{"formula": "BaSi4O9", "sg": "P-6c2, No. 188", "xc": "r2SCAN shifted to the HSE06 gap", "RI (long-wavelength limit)": 1.63, "high-frequency dielectric constant": 2.67, "index of refraction at 589 nm": 1.65, "Δn(λ → ∞)": 0.012, "birefringence at a wavelength of 589 nm": 0.013, "Abbe number": 82}
{"formula": "PbInAlCl6", "sg": "P312, No. 149", "xc": "r2SCAN+rVV10 shifted to the HSE06 gap", "RI (long-wavelength limit)": 1.92, "high-frequency dielectric constant": 3.69, "index of refraction at 589 nm": 1.98, "Δn(λ → ∞)": 0.067, "birefringence at a wavelength of 589 nm": 0.075, "Abbe number": 20}
{"formula": "RuMo2Se4", "sg": "P-1, No. 2", "xc": "r2SCAN shifted to the HSE06 gap", "RI (long-wavelength limit)": 3.88, "high-frequency dielectric constant": 15.1, "index of refraction at 589 nm": 4.23, "Δn(λ → ∞)": 0.176, "birefringence at a wavelength of 589 nm": 0.516, "direct-transition absorption onset at α = 1 × 10⁴ cm⁻¹ [eV]": 1.09}
{"formula": "C4H6AgN3O3S", "sg": "P-1, No. 2", "xc": "r2SCAN+rVV10 shifted to the HSE06 gap", "RI (long-wavelength limit)": 1.79, "high-frequency dielectric constant": 3.20, "index of refraction at 589 nm": 1.82, "Δn(λ → ∞)": 0.316, "birefringence at a wavelength of 589 nm": 0.343, "Abbe number": 32}
{"formula": "Cs3RbRu2O8", "sg": "P-3m1, No. 164", "xc": "r2SCAN shifted to the HSE06 gap", "RI (long-wavelength limit)": 1.84, "high-frequency dielectric constant": 3.38, "index of refraction at 589 nm": 1.90, "Δn(λ → ∞)": 0.056, "birefringence at a wavelength of 589 nm": 0.059, "direct-transition absorption onset at α = 1 × 10⁴ cm⁻¹ [eV]": 2.69}
{"formula": "KVCl2F2", "sg": "Cmmm, No. 65", "xc": "r2SCAN+U shifted to the HSE06 gap", "RI (long-wavelength limit)": 1.66, "high-frequency dielectric constant": 2.75, "index of refraction at 589 nm": 1.69, "Δn(λ → ∞)": 0.153, "birefringence at a wavelength of 589 nm": 0.171, "Abbe number": 22}
{"formula": "CsRb2Tl3Cl6", "sg": "C2/m, No. 12", "xc": "r2SCAN+rVV10 shifted to the HSE06 gap", "RI (long-wavelength limit)": 1.79, "high-frequency dielectric constant": 3.21, "index of refraction at 589 nm": 1.83, "Δn(λ → ∞)": 0.008, "birefringence at a wavelength of 589 nm": 0.008, "Abbe number": 27}
{"formula": "Bi2Se2Cl7", "sg": "P4/n, No. 85", "xc": "r2SCAN+rVV10 shifted to the HSE06 gap", "RI (long-wavelength limit)": 2.40, "high-frequency dielectric constant": 5.75, "index of refraction at 589 nm": 2.87, "Δn(λ → ∞)": 0.406, "birefringence at a wavelength of 589 nm": 0.897, "direct-transition absorption onset at α = 1 × 10⁴ cm⁻¹ [eV]": 2.25}
{"formula": "Cs2Nb3O5Cl7", "sg": "C2/c", "xc": "r2SCAN+rVV10 shifted to the HSE06 gap", "RI (long-wavelength limit)": 1.97, "high-frequency dielectric constant": 3.90, "index of refraction at 589 nm": 2.05, "Δn(λ → ∞)": 0.059, "birefringence at a wavelength of 589 nm": 0.081, "Abbe number": 16}
{"formula": "C4H4F3LiO6S", "sg": "P2_1/c, No. 14", "xc": "r2SCAN+rVV10 shifted to the HSE06 gap", "RI (long-wavelength limit)": 1.50, "high-frequency dielectric constant": 2.26, "index of refraction at 589 nm": 1.51, "Δn(λ → ∞)": 0.061, "birefringence at a wavelength of 589 nm": 0.063, "Abbe number": 79}
{"formula": "SrCu2GeSe4", "sg": "Ama2, No. 40", "xc": "r2SCAN shifted to the HSE06 gap", "RI (long-wavelength limit)": 2.72, "high-frequency dielectric constant": 7.41, "index of refraction at 589 nm": 3.24, "Δn(λ → ∞)": 0.171, "birefringence at a wavelength of 589 nm": 0.401, "direct-transition absorption onset at α = 1 × 10⁴ cm⁻¹ [eV]": 1.90}
{"formula": "Sr5Sn2Te2", "sg": "Cmce, No. 64", "xc": "r2SCAN+rVV10 shifted to the HSE06 gap", "RI (long-wavelength limit)": 3.10, "high-frequency dielectric constant": 9.61, "index of refraction at 589 nm": 5.27, "Δn(λ → ∞)": 0.188, "birefringence at a wavelength of 589 nm": 2.439, "direct-transition absorption onset at α = 1 × 10⁴ cm⁻¹ [eV]": 1.34}
{"formula": "Ba2HCl3", "sg": "Ibam, No. 72", "xc": "r2SCAN+rVV10 shifted to the HSE06 gap", "RI (long-wavelength limit)": 1.79, "high-frequency dielectric constant": 3.22, "index of refraction at 589 nm": 1.82, "Δn(λ → ∞)": 0.012, "birefringence at a wavelength of 589 nm": 0.014, "Abbe number": 37}
{"formula": "DyCuS2", "sg": "Pnma, No. 62", "xc": "r2SCAN shifted to the HSE06 gap", "RI (long-wavelength limit)": 2.59, "high-frequency dielectric constant": 6.72, "index of refraction at 589 nm": 2.80, "Δn(λ → ∞)": 0.121, "birefringence at a wavelength of 589 nm": 0.187, "direct-transition absorption onset at α = 1 × 10⁴ cm⁻¹ [eV]": 2.90}
{"formula": "K5SbO5", "sg": "C2, No. 5", "xc": "r2SCAN shifted to the HSE06 gap", "RI (long-wavelength limit)": 1.68, "high-frequency dielectric constant": 2.81, "index of refraction at 589 nm": 1.72, "Δn(λ → ∞)": 0.071, "birefringence at a wavelength of 589 nm": 0.084, "Abbe number": 22}
{"formula": "SrBiCuS3", "sg": "Pnma, No. 62", "xc": "r2SCAN shifted to the HSE06 gap+SOC", "RI (long-wavelength limit)": 2.95, "high-frequency dielectric constant": 8.70, "index of refraction at 589 nm": 3.52, "Δn(λ → ∞)": 0.100, "birefringence at a wavelength of 589 nm": 0.366, "direct-transition absorption onset at α = 1 × 10⁴ cm⁻¹ [eV]": 1.67}
{"formula": "Cs3Y3NpSe8", "sg": "R-3m", "xc": "r2SCAN+rVV10 shifted to the HSE06 gap", "RI (long-wavelength limit)": 2.23, "high-frequency dielectric constant": 4.95, "index of refraction at 589 nm": 2.37, "Δn(λ → ∞)": 0.127, "birefringence at a wavelength of 589 nm": 0.194, "direct-transition absorption onset at α = 1 × 10⁴ cm⁻¹ [eV]": 2.54}
{"formula": "KTlSnF6", "sg": "P-31c", "xc": "r2SCAN shifted to the HSE06 gap", "RI (long-wavelength limit)": 1.52, "high-frequency dielectric constant": 2.30, "index of refraction at 589 nm": 1.53, "Δn(λ → ∞)": 0.008, "birefringence at a wavelength of 589 nm": 0.007, "Abbe number": 42}
{"formula": "BaLu2Si3O10", "sg": "P2_1/m, No. 11", "xc": "r2SCAN shifted to the HSE06 gap", "RI (long-wavelength limit)": 1.73, "high-frequency dielectric constant": 3.00, "index of refraction at 589 nm": 1.75, "Δn(λ → ∞)": 0.020, "birefringence at a wavelength of 589 nm": 0.022, "Abbe number": 66}
{"formula": "titanium monoxide (TiO)", "sg": "P1, No. 1", "observed": "TiO (Fm-3m): refractive index = 2.1 (at 550 nm, sputtered film)", "xc": "r2SCAN+U shifted to the HSE06 gap", "RI (long-wavelength limit)": 3.67, "high-frequency dielectric constant": 13.5, "index of refraction at 589 nm": 3.65, "Δn(λ → ∞)": 0.271, "birefringence at a wavelength of 589 nm": 1.206, "direct-transition absorption onset at α = 1 × 10⁴ cm⁻¹ [eV]": 1.07}
{"formula": "K5CmMo4O16", "sg": "P2/m, No. 10", "xc": "r2SCAN shifted to the HSE06 gap", "RI (long-wavelength limit)": 1.84, "high-frequency dielectric constant": 3.39, "index of refraction at 589 nm": 1.88, "Δn(λ → ∞)": 0.030, "birefringence at a wavelength of 589 nm": 0.031, "Abbe number": 35}
{"formula": "Cs4UO5", "sg": "I4/m, No. 87", "xc": "r2SCAN shifted to the HSE06 gap", "RI (long-wavelength limit)": 1.84, "high-frequency dielectric constant": 3.39, "index of refraction at 589 nm": 1.88, "Δn(λ → ∞)": 0.029, "birefringence at a wavelength of 589 nm": 0.018, "Abbe number": 30}
{"formula": "Rb2CdU3S8", "sg": "R3m, No. 160", "xc": "r2SCAN+rVV10 shifted to the HSE06 gap", "RI (long-wavelength limit)": 2.29, "high-frequency dielectric constant": 5.26, "index of refraction at 589 nm": 2.93, "Δn(λ → ∞)": 0.520, "birefringence at a wavelength of 589 nm": 1.311, "direct-transition absorption onset at α = 1 × 10⁴ cm⁻¹ [eV]": 2.23}
{"formula": "SrCaLaSbO6", "sg": "P-1, No. 2", "xc": "r2SCAN shifted to the HSE06 gap", "RI (long-wavelength limit)": 1.89, "high-frequency dielectric constant": 3.56, "index of refraction at 589 nm": 1.91, "Δn(λ → ∞)": 0.026, "birefringence at a wavelength of 589 nm": 0.028, "Abbe number": 45}
{"formula": "K2Cd(N3)4", "sg": "C2/m, No. 12", "xc": "r2SCAN shifted to the HSE06 gap", "RI (long-wavelength limit)": 1.81, "high-frequency dielectric constant": 3.26, "index of refraction at 589 nm": 1.85, "Δn(λ → ∞)": 0.860, "birefringence at a wavelength of 589 nm": 0.939, "direct-transition absorption onset at α = 1 × 10⁴ cm⁻¹ [eV]": 4.47}
{"formula": "NaBaAgSnSe4", "sg": "I-4, No. 82", "xc": "r2SCAN+rVV10 shifted to the HSE06 gap", "RI (long-wavelength limit)": 2.45, "high-frequency dielectric constant": 5.98, "index of refraction at 589 nm": 2.72, "Δn(λ → ∞)": 0.137, "birefringence at a wavelength of 589 nm": 0.169, "direct-transition absorption onset at α = 1 × 10⁴ cm⁻¹ [eV]": 2.30}
{"formula": "Sr2P7Cl", "sg": "C2/c, No. 15", "xc": "r2SCAN+rVV10 shifted to the HSE06 gap", "RI (long-wavelength limit)": 2.62, "high-frequency dielectric constant": 6.89, "index of refraction at 589 nm": 2.87, "Δn(λ → ∞)": 0.064, "birefringence at a wavelength of 589 nm": 0.105, "direct-transition absorption onset at α = 1 × 10⁴ cm⁻¹ [eV]": 2.70}
{"formula": "KTiPSe5", "sg": "C2/m, No. 12", "xc": "r2SCAN+rVV10 shifted to the HSE06 gap", "RI (long-wavelength limit)": 2.66, "high-frequency dielectric constant": 7.05, "index of refraction at 589 nm": 3.68, "Δn(λ → ∞)": 0.326, "birefringence at a wavelength of 589 nm": 1.993, "direct-transition absorption onset at α = 1 × 10⁴ cm⁻¹ [eV]": 1.79}
{"formula": "LuOAt", "sg": "P4/nmm, No. 129", "xc": "r2SCAN+rVV10 shifted to the HSE06 gap", "RI (long-wavelength limit)": 2.32, "high-frequency dielectric constant": 5.39, "index of refraction at 589 nm": 2.42, "Δn(λ → ∞)": 0.177, "birefringence at a wavelength of 589 nm": 0.217, "Abbe number": 18}
{"formula": "LiLa4AgO8", "sg": "Cmmm, No. 65", "xc": "r2SCAN shifted to the HSE06 gap", "RI (long-wavelength limit)": 2.15, "high-frequency dielectric constant": 4.62, "index of refraction at 589 nm": 2.25, "Δn(λ → ∞)": 0.233, "birefringence at a wavelength of 589 nm": 0.315, "direct-transition absorption onset at α = 1 × 10⁴ cm⁻¹ [eV]": 2.71}
{"formula": "C14H18Cl4MoN2", "sg": "C2/m, No. 12", "xc": "r2SCAN+rVV10 shifted to the HSE06 gap", "RI (long-wavelength limit)": 1.84, "high-frequency dielectric constant": 3.39, "index of refraction at 589 nm": 1.89, "Δn(λ → ∞)": 0.165, "birefringence at a wavelength of 589 nm": 0.158, "direct-transition absorption onset at α = 1 × 10⁴ cm⁻¹ [eV]": 3.43}
{"formula": "Sr2FeCrO6", "sg": "P1", "xc": "r2SCAN+U shifted to the HSE06 gap", "RI (long-wavelength limit)": 2.62, "high-frequency dielectric constant": 6.89, "index of refraction at 589 nm": 3.27, "Δn(λ → ∞)": 0.347, "birefringence at a wavelength of 589 nm": 1.101, "direct-transition absorption onset at α = 1 × 10⁴ cm⁻¹ [eV]": 1.75}